DFT results

Formula; Symmetry; Theory; Offset of the lowest direct gap above the band gap calculated with DD-RSH-CAM [eV]
colquiriite LiCAF; -; DD-RSH-CAM; 0.05
arsenopyrite-type RuSbS; -; DD-RSH-CAM with spin-orbit coupling; 0.19
indium vanadate; I41/amd, no. 141; DD-RSH-CAM with spin-orbit coupling; 0.00
TaAgCs2Se4; Fddd, no. 70; DD-RSH-CAM with spin-orbit coupling; 0.14
In2BiAsS6; P21, no. 4; DD-RSH-CAM with spin-orbit coupling; 0.64
tin(II) oxalate; C2/c, no. 15; DD-RSH-CAM with spin-orbit coupling; 0.06
CuSbS3; P21/c; DD-RSH-CAM with spin-orbit coupling; 0.08
Sc4YLa3O12; Pm, no. 6; DD-RSH-CAM with spin-orbit coupling; 0.00
rhodium(III) oxide; R-3c, no. 167; DD-RSH-CAM with spin-orbit coupling; 0.18
barium hexafluorohafnate; Cmme, no. 67; DD-RSH-CAM with spin-orbit coupling; 0.12
spinel CdIn2O4; Fd-3m; DD-RSH-CAM with spin-orbit coupling; 0.09
SnCdK2O4; Pmn21, no. 31; DD-RSH-CAM with spin-orbit coupling; 0.05
alpha-alumina; R-3c, no. 167; DD-RSH-CAM; 0.00
beta-bismuth tantalate; -; DD-RSH-CAM with spin-orbit coupling; 0.01
Al2Si4O12; P-1, no. 2; DD-RSH-CAM; 0.00
zinc blende GeSi; -; DD-RSH-CAM with spin-orbit coupling; 1.60
Y4Ti3SnO14; R-3m; DD-RSH-CAM with spin-orbit coupling; 0.05
PbP7; P21/c, no. 14; DD-RSH-CAM with spin-orbit coupling; 0.35
orthorhombic barium disilicide; -; DD-RSH-CAM with spin-orbit coupling; 0.12
Na4TeO5; P-1, no. 2; DD-RSH-CAM with spin-orbit coupling; 0.13
TaCuNa2Se4; Fddd, no. 70; DD-RSH-CAM with spin-orbit coupling; 0.00
In2ZnCu2S5; C2221, no. 20; DD-RSH-CAM with spin-orbit coupling; 0.00
RbUO3Br; P21/m; DD-RSH-CAM with spin-orbit coupling; 0.02
WTeO6; P21/c; DD-RSH-CAM with spin-orbit coupling; 0.02